| compound | symmetry | system | theory | calculated band gap [eV] |
|---|---|---|---|---|
| monoclinic ordered GeS0.4Se0.4Te0.2 | No. 8 | (010) slab, t_film = 7.8 Å | HISS+SOC | 1.44 |
| trigonal ordered Ga0.25Al0.75P0.75As0.25 | No. 156 | (11-20) slab, t_film = 9.7 Å | r2SCAN | 2.04 |